- gas-phase addition of HCHO to MoO2F2 to form Mo(HCOO)(OH)F2: PW6B95-D3(BJ)//ωB97X-D3(BJ) (remark: not checked against measurements) reaction enthalpy at 298 K -28.3 kJ/mol
- gas-phase reaction ZnH(SMe) → ZnH + SMe: a collision-limit estimate on PBE0-D3(BJ) (remark: not checked against measurements) log10 of an upper bound on the high-pressure rate constant in s⁻¹ (200 °C) -18.1, log10 of an upper bound on the high-pressure rate constant in s⁻¹ (300 °C) -12.0, log10 of an upper bound on the high-pressure rate constant in s⁻¹ (400 °C) -7.7
- freestanding (001)-oriented monoclinic HfO2 (P21/c) thin film with a thickness of 6 cation layers, with 2 adsorbed H2O per face in a 26 Å² surface unit cell: one-shot HSE06 on r2SCAN+rVV10 orbitals and geometries (remark: not checked against measurements; sensitive to the arrangement of H) change in ionisation energy from the bare film (from the bulk band edge, mean of both faces) -1.50 eV
- Si4O5N2 (amorphous), one Kr atom, TS geometry, bottleneck site of one supercell, within a ring formed by 8 Si, 3 N and 5 O atoms, centred 1.86 Å from the closest atom of the undistorted network, shortest contact Kr···O = 2.57 Å: r2SCAN+rVV10 (remark: a learned potential made the glass) harmonic wavenumber of the guest with the glass held still (highest mode) 200 cm-1, harmonic wavenumber of the guest with the glass held still (2nd highest mode) 100 cm-1